DFT results

With DFT (r2SCAN), we obtain for Ni4Al3Si5 (space group No. 215) a calculated density of 4.69 g/cm³, a signed distance to the hull of all other phases (positive above) of -7 meV per atom, a cohesive energy per atom of 4.90 eV atom⁻¹ and a total DOS at the Fermi energy of 0.30 per eV per atom.

Calculations on SrIn2AsP (space group No. 62) with hybrid DFT (HSE06) yield a computed energy gap of 0.64 eV.

With DFT (r2SCAN), we obtain for the (10-12) facet of Sc4Hf2Tc3Al3 (space group No. 164) a surface energy γ of 1.82 J m-2.

Calculations on YTe2 (space group No. 12) with DFT (r2SCAN) yield a shear modulus G of 17 GPa and a Young's modulus of 43 GPa.